Simulation summary

Compound	Space group	Case	Method	Remark	Highest phonon wavenumber at q = 0 (without LO–TO splitting) [cm-1]
inverse perovskite Ca3SnO	-	-	CHGNet 0.3.0+D3(BJ) (machine-learned potential)	without LO-TO splitting	190
Ag3Zn	Pm-3m	on the lattice of Pt3Zn	PET-OMat-S (machine-learned potential)	without LO-TO splitting	215
BaPt2Te3	P41212, No. 92	-	SevenNet-l3i5 (machine-learned potential)	without LO-TO splitting	211
LiRuPb2	Fm-3m, No. 225	-	SevenNet-l3i5 (machine-learned potential)	without LO-TO splitting	231
CsCdF2I	Pmmm	-	PET-MAD-S 1.6 (machine-learned potential)	without LO-TO splitting	340
ZrHfTi2Si4	Pmmm, No. 47	-	PET-MAD-S 1.6 (machine-learned potential)	without LO-TO splitting	363
In3BP2As2	R3m, No. 160	-	r2SCAN	without LO-TO splitting	700
SmNiFeSn2	I-4m2, No. 119	-	MACE-MPA-0 (machine-learned potential)	without LO-TO splitting	197
Zn6CN2Te	Pmn21, No. 31	-	PET-MAD-S 1.6 (machine-learned potential)	without LO-TO splitting	792
SnS2	-	sheet, +3% biaxial strain in its plane	LDA	without LO-TO splitting	339
Y3Sc4GaN8	Pm, No. 6	-	PET-OMat-S (machine-learned potential)	without LO-TO splitting	636
TaGe	F-43m, No. 216	-	PBEsol	without LO-TO splitting	244